Simulation summary

compound  symmetry  case  method  remark  result
RhSn2  No. 225  -  r2SCAN+SOC  -  density of electronic states g(E) within roughly 0.2 eV on either side of the Fermi level 0.359 states/eV per atom; mean Fermi velocity ⟨vF⟩ 8.464 10⁵ m/s
Ti2ZrMoC4 (11-20) surface  No. 160  4.7 Å thin film  GGA-PBEsol  -  density of electronic states g(E) within roughly 0.2 eV on either side of the Fermi level 0.507 states/eV per atom
HfW3C4 (010) surface  No. 12  7.8 Å thin film  HSEsol+SOC  -  density of electronic states g(E) within roughly 0.2 eV on either side of the Fermi level 0.341 states/eV per atom
YRh4Ge2 (001) surface  No. 136  5.8 Å thin film  HISS  -  density of electronic states g(E) within roughly 0.2 eV on either side of the Fermi level 0.547 states/eV per atom
ScZrIn (10-10) surface  No. 194  17.3 Å thin film  rev-vdW-DF2  doubtful: the cells may differ in a second way, such as a distortion that only some of them made, so their differences needn't come from the stated change  density of electronic states g(E) within roughly 0.2 eV on either side of the Fermi level 1.163 states/eV per atom
HfRhNiSn (110) surface  No. 216  6.7 Å thin film  r²SCAN  -  density of electronic states g(E) within roughly 0.2 eV on either side of the Fermi level 0.615 states/eV per atom
Pt2Pd2Sn (110) surface  No. 12  10.2 Å thin film  HSE  -  density of electronic states g(E) within roughly 0.2 eV on either side of the Fermi level 0.434 states/eV per atom
AuAg  Pmma  (001) surface, 20.0 Å film  PBEsol+D3(BJ)  -  density of electronic states g(E) within roughly 0.2 eV on either side of the Fermi level 0.289 states/eV per atom
SrCuGe  P63/mmc  (11-20) surface, 4.1 Å film  r2SCAN+SOC  -  density of electronic states g(E) within roughly 0.2 eV on either side of the Fermi level 1.129 states/eV per atom
Au2Pd3Sn2  No. 12  -  OFR2  -  density of electronic states g(E) within roughly 0.2 eV on either side of the Fermi level 0.324 states/eV per atom
TiCoNiGa (110) surface  No. 216  8.2 Å thin film  r²SCAN  -  density of electronic states g(E) within roughly 0.2 eV on either side of the Fermi level 0.452 states/eV per atom; spin polarization near the Fermi level 19.79 %; highest spin moment of any atom 1.235 μ_B
Co2Pt  I4/mmm  -  BEEF-vdW  -  density of electronic states g(E) within roughly 0.2 eV on either side of the Fermi level 0.883 states/eV per atom; mean Fermi velocity ⟨vF⟩ 3.888 10⁵ m/s; spin polarization near the Fermi level -60.28 %; highest spin moment of any atom 1.744 μ_B
La6GaSn2 (10-10) surface  No. 189  14.1 Å thin film  GGA-PBEsol  -  density of electronic states g(E) within roughly 0.2 eV on either side of the Fermi level 1.299 states/eV per atom
MoRu4Al3 (100) surface  No. 139  10.6 Å thin film  r²SCAN  -  density of electronic states g(E) within roughly 0.2 eV on either side of the Fermi level 0.605 states/eV per atom
CuZn3Ga  No. 63  -  optPBE-vdW  -  density of electronic states g(E) within roughly 0.2 eV on either side of the Fermi level 0.212 states/eV per atom
Au5Zn2Ga2  -  (001) slab, ~10 Å thick, indexed on the ordered crystal's axes, outermost Au replaced by Ag  LDA  -  density of electronic states g(E) within roughly 0.2 eV on either side of the Fermi level 0.241 states/eV per atom